{"formula": "Ga3P2As", "sg": "P3m1", "case": "(11-20) surface, 5.8 Å film", "xc": "GGA-PBEsol", "conduction band minimum below the vacuum level [eV]": 5.0}